ωB97M-V/SMD//B3LYP-D4 run on second transition state in the aqueous oxidation of the Ge-Sn bond of Ge(OH)3-SnH3 (a cluster model of GeSn) by peracetic acid, 3 further explicit waters, etchant at 1 mol/L, multistep oxidation; at this point: Sn-O forms, Ge-Sn breaks, O-O breaks and 2 H transfers finished: WBI of the Ge–Sn bond to the leaving group = 0.66, central Ge atomic charge (IAO) = 1.32 e, q_IAO(leaving Sn) = 0.63 e